Computed values

orthorhombic La$_{2}$YRhPd$_{2}$Sn$_{3}$ in Amm2; r²SCAN; per-atom electron population of the occupied La(5d) states: 2.2; La 5d-band center vs. E$_{F}$ (occupied states): -2.32 eV; per-atom electron population of the occupied La(4f) states: 0.2; La 4f-band center vs. E$_{F}$ (occupied states): -1.77 eV; per-atom electron population of the occupied Y(4d) states: 1.9; Y 4d-band center vs. E$_{F}$ (occupied states): -2.30 eV
tetragonal Ca$_{2}$CuFeO$_{3}$Se in P4/nmm; r²SCAN; per-atom electron population of the occupied Se(4p) states: 5.1; normalized first moment of the occupied Se 4p projected density of states about the VBM: -3.68 eV
tetragonal Ca$_{2}$Ge$_{2}$Bi in P4/mbm; r2SCAN+rVV10; per-atom electron population of the occupied Ge(4s) states: 1.6; Ge 4s-band center vs. E$_{F}$ (occupied states): -8.29 eV; per-atom electron population of the occupied Ge(4p) states: 3.4; Ge 4p-band center vs. E$_{F}$ (occupied states): -2.38 eV; per-atom electron population of the occupied Bi(6s) states: 1.9; Bi 6s-band center vs. E$_{F}$ (occupied states): -11.04 eV
Na3NpZr2S6 in C2/m; r²SCAN; per-atom electron population of the occupied Np(6d) states: 2.3; per-atom electron population of the occupied Np(5f) states: 4.1; Np 5f-band center vs. E$_{F}$ (occupied states): -1.48 eV; per-atom electron population of the occupied Zr(4d) states: 2.8; per-atom electron population of the occupied S(3p) states: 4.8; S 3p-band center vs. E$_{F}$ (occupied states): -4.39 eV